Calculated properties

| Compound | Case | Method | Remark | Result |
|---|---|---|---|---|
| monoclinic (P21/c) HfO2 with Be on 3.12% of the cation sites and compensating vacancies on 1.56% of the O sites | stress-free, one quasi-random Hf31BeO63 cell | HSE06 on r²SCAN+rVV10 geometries | not checked against measurements | calculated bandgap (counting any defect levels) 5.39 eV |
| W native oxide, modeled as a-WO3 with 4.1 OH/nm² | reaction Ru(tmm)(CO)3 → Ru(tmm)(CO)2* + CO (Ru(tmm)(CO)3 = tricarbonyl(trimethylenemethane)ruthenium) at a full inhibitor layer of butylphosphonic acid (bound by BuPO3H2 + OH* → PC4H10O3* + H2O; 1.4 per nm²), 1.46 nm² cell, gas at 10 Pa | transition-state theory on r²SCAN+rVV10 | not checked against measurements; an unconfirmed saddle; one patch of a glass that a learned potential made; with estimated vibrations | log10 of the net turnover frequency in s⁻¹ at 150 °C, neglecting competing reactions -12.8; log10 of the net turnover frequency in s⁻¹ at 250 °C, neglecting competing reactions -10.5; log10 of the net turnover frequency in s⁻¹ at 350 °C, neglecting competing reactions -8.9 |